Calculated properties

rev-vdW-DF2 predicts that the dissociation of adsorbed Ir(CH2CHCH2)(CO)3 to adsorbed Ir(CH2CHCH2)(CO)2 and CO on the Ir(111) surface with CH2CHCH2 preadsorbed at a coverage of 3.1 nm⁻² (1.61 nm² of surface per periodic cell) (remark: this method missed its lab check on clean surfaces' barriers; the clean surface's value is doubtful; it binds differently on the clean surface) has an energy of the transition state less that on the clean surface, both relative to the gas of 0.91 eV. RPBE//rev-vdW-DF2 gives the reaction RuCp2* → Ru(cyclo[CCHCHCHCH])(Cp)* + H* on Ru(10-15) precovered with 1.8 (Cp) per nm² (1.69 nm² cell) (remark: it binds differently on the clean surface) an energy of the transition state less that on the clean surface, both relative to the gas of 1.77 eV. RPBE//rev-vdW-DF2 gives the reaction HCOOH* → HCO* + OH* on Rh(111) precovered with 2.5 Me-amd per nm² (1.57 nm² cell, Me-amd: N,N'-dimethylacetamidinate) (remark: the barrier may be too high, as the path starts above the reactants' lowest state; the clean surface's value is doubtful; the clean surface's cell may differ in width) an energy of the transition state less that on the clean surface, both relative to the gas of 0.28 eV.